Simulation summary

r²SCAN run on MgLa2Ge2 (P4/mbm, tetragonal) finished: reflectance (450 nm) = 50 %, reflectance (550 nm) = 51 %, reflectance (633 nm) = 50 %, reflectance (650 nm) = 50 %
r²SCAN run on Sr3Zn2Sn4 (C2/m) finished: reflectance (450 nm) = 47 %, reflectance (550 nm) = 49 %, reflectance (633 nm) = 49 %, reflectance (650 nm) = 49 %
r²SCAN run on Ba2Au6InSi (R-3m) finished: reflectance (450 nm) = 48 %, reflectance (550 nm) = 58 %, reflectance (633 nm) = 62 %, reflectance (650 nm) = 63 %
r²SCAN run on Zr6C3O2 (C2/m) finished: reflectance (450 nm) = 45 %, reflectance (550 nm) = 52 %, reflectance (633 nm) = 57 %, reflectance (650 nm) = 57 %
r²SCAN run on InCu2Pt6 (P42/mnm, tetragonal) finished: reflectance (450 nm) = 61 %, reflectance (550 nm) = 67 %, reflectance (633 nm) = 69 %, reflectance (650 nm) = 69 %
r²SCAN run on PtPd8Ge2 (C2/m, monoclinic) finished: reflectance (450 nm) = 55 %, reflectance (550 nm) = 59 %, reflectance (633 nm) = 63 %, reflectance (650 nm) = 64 %
r2SCAN+rVV10 run on NiBi3Te (P21/m) finished: reflectance (450 nm) = 57 %, reflectance (550 nm) = 57 %, reflectance (633 nm) = 54 %, reflectance (650 nm) = 54 %
r²SCAN run on Ti2VCuN (P4/mmm) finished: reflectance (450 nm) = 51 %, reflectance (550 nm) = 56 %, reflectance (633 nm) = 55 %, reflectance (650 nm) = 55 %
r²SCAN run on Ru2SrSb2 (I4/mmm, tetragonal) finished: reflectance (450 nm) = 34 %, reflectance (550 nm) = 49 %, reflectance (633 nm) = 46 %, reflectance (650 nm) = 47 %
r²SCAN run on GaHf4C2Se (P-6m2, hexagonal) finished: reflectance (450 nm) = 42 %, reflectance (550 nm) = 47 %, reflectance (633 nm) = 50 %, reflectance (650 nm) = 51 %
r²SCAN run on Zr2ScCa3As6 (C2/m, monoclinic) finished: reflectance (450 nm) = 27 %, reflectance (550 nm) = 42 %, reflectance (633 nm) = 43 %, reflectance (650 nm) = 43 %
r²SCAN run on In3Zr2 (P4/m, tetragonal) finished: reflectance (450 nm) = 52 %, reflectance (550 nm) = 51 %, reflectance (633 nm) = 51 %, reflectance (650 nm) = 52 %
r²SCAN run on ScIr2Ga7 (I4/mmm) finished: reflectance (450 nm) = 52 %, reflectance (550 nm) = 50 %, reflectance (633 nm) = 51 %, reflectance (650 nm) = 52 %
r²SCAN run on ZnPtPd (Cmmm, orthorhombic) finished: reflectance (450 nm) = 54 %, reflectance (550 nm) = 58 %, reflectance (633 nm) = 61 %, reflectance (650 nm) = 62 %
r²SCAN run on AlPdZr6 (I4/mmm, tetragonal) finished: reflectance (450 nm) = 51 %, reflectance (550 nm) = 62 %, reflectance (633 nm) = 61 %, reflectance (650 nm) = 61 %
r²SCAN run on AuIrSr2C (P4/mmm, tetragonal) finished: reflectance (450 nm) = 40 %, reflectance (550 nm) = 48 %, reflectance (633 nm) = 49 %, reflectance (650 nm) = 47 %
r²SCAN run on TaTiC2 (P4/mmm, tetragonal) finished: reflectance (450 nm) = 37 %, reflectance (550 nm) = 32 %, reflectance (633 nm) = 32 %, reflectance (650 nm) = 33 %
r²SCAN run on Y4SiS3 (I4/mmm) finished: reflectance (450 nm) = 28 %, reflectance (550 nm) = 30 %, reflectance (633 nm) = 26 %, reflectance (650 nm) = 25 %
r²SCAN run on AlAgSr (Pnma, orthorhombic) finished: reflectance (450 nm) = 64 %, reflectance (550 nm) = 63 %, reflectance (633 nm) = 58 %, reflectance (650 nm) = 58 %
r²SCAN run on Ga5AuCa (P4/mmm, tetragonal) finished: reflectance (450 nm) = 69 %, reflectance (550 nm) = 71 %, reflectance (633 nm) = 70 %, reflectance (650 nm) = 70 %
r²SCAN run on ZrTa (P4/nmm) finished: reflectance (450 nm) = 48 %, reflectance (550 nm) = 52 %, reflectance (633 nm) = 64 %, reflectance (650 nm) = 66 %
r²SCAN run on Zn3CuTa2 (P63/mmc, hexagonal) finished: reflectance (450 nm) = 49 %, reflectance (550 nm) = 52 %, reflectance (633 nm) = 58 %, reflectance (650 nm) = 59 %
r²SCAN run on Pd4La2Ge3Sb (P-4m2, tetragonal) finished: reflectance (450 nm) = 38 %, reflectance (550 nm) = 50 %, reflectance (633 nm) = 49 %, reflectance (650 nm) = 51 %
r²SCAN run on Ga2Rh5As (Pbam, orthorhombic) finished: reflectance (450 nm) = 55 %, reflectance (550 nm) = 61 %, reflectance (633 nm) = 59 %, reflectance (650 nm) = 59 %
r²SCAN run on YPt7Si2 (I4/mmm) finished: reflectance (450 nm) = 54 %, reflectance (550 nm) = 53 %, reflectance (633 nm) = 56 %, reflectance (650 nm) = 56 %
r²SCAN run on Ag5Cu2Ca4 (P2/m, monoclinic) finished: reflectance (450 nm) = 60 %, reflectance (550 nm) = 67 %, reflectance (633 nm) = 69 %, reflectance (650 nm) = 69 %
r²SCAN run on Pd4SrGe (C2/m, monoclinic) finished: reflectance (450 nm) = 48 %, reflectance (550 nm) = 51 %, reflectance (633 nm) = 54 %, reflectance (650 nm) = 56 %
r²SCAN run on AlNi3Ca2As4 (P-4m2, tetragonal) finished: reflectance (450 nm) = 42 %, reflectance (550 nm) = 38 %, reflectance (633 nm) = 36 %, reflectance (650 nm) = 37 %
r²SCAN run on Ga3MgY4 (P4/mmm, tetragonal) finished: reflectance (450 nm) = 58 %, reflectance (550 nm) = 60 %, reflectance (633 nm) = 59 %, reflectance (650 nm) = 59 %
r²SCAN run on La4Rh7Ga6 (Im-3m) finished: reflectance (450 nm) = 52 %, reflectance (550 nm) = 48 %, reflectance (633 nm) = 47 %, reflectance (650 nm) = 49 %
r²SCAN run on Os2K3P3 (P21/m, monoclinic) finished: reflectance (450 nm) = 27 %, reflectance (550 nm) = 26 %, reflectance (633 nm) = 25 %, reflectance (650 nm) = 26 %
r²SCAN run on IrCo3 (Pmm2, orthorhombic) finished: reflectance (450 nm) = 68 %, reflectance (550 nm) = 66 %, reflectance (633 nm) = 67 %, reflectance (650 nm) = 68 %